triclinic NaClO$_{4}$·2H$_{2}$O in No. 2 was studied in r2SCAN+rVV10 and r2SCAN, where its Raman shift of the strongest line equals 944 cm⁻¹, its percent area of the most intense Raman band equals 27, its scattering efficiency per unit path length and solid angle of the strongest Raman peak equals 66 ×10⁻⁹ per cm per sr, its Raman efficiency (total) equals 240 ×10⁻⁹ per cm per sr and its average electronic permittivity ε$_{el}$ equals 2.09.
Within r2SCAN+rVV10 and r2SCAN, orthorhombic SrCa$_{2}$Te$_{3}$ in No. 71 is found to have a Raman shift of the strongest line of 184 cm⁻¹, a percent area of the most intense Raman band of 45, a scattering efficiency per unit path length and solid angle of the strongest Raman peak of 10 ×10⁻⁹ per cm per sr, a Raman efficiency (total) of 22 ×10⁻⁹ per cm per sr and an average electronic permittivity ε$_{el}$ of 5.74.
orthorhombic Ba$_{2}$CdAs$_{2}$ in No. 36 was studied in r2SCAN+rVV10 and r2SCAN, where its Raman shift of the strongest line equals 80 cm⁻¹, its percent area of the most intense Raman band equals 22, its scattering efficiency per unit path length and solid angle of the strongest Raman peak equals 1300 ×10⁻⁹ per cm per sr, its Raman efficiency (total) equals 6200 ×10⁻⁹ per cm per sr and its average electronic permittivity ε$_{el}$ equals 9.44.
Within r²SCAN, half-Heusler FeZrTe is found to have a Raman shift of the strongest line of 237 cm⁻¹, a percent area of the most intense Raman band of 77, a scattering efficiency per unit path length and solid angle of the strongest Raman peak of 8600 ×10⁻⁹ per cm per sr, a Raman efficiency (total) of 11000 ×10⁻⁹ per cm per sr and an average electronic permittivity ε$_{el}$ of 18.62.